{"formula": "Li2Ta2P3Cl3", "sg": "No. 38", "xc": "DFT-LDA", "remark": "doubtful: it includes the strain energy of another functional's geometry", "formation energy [eV atom⁻¹]": -0.73}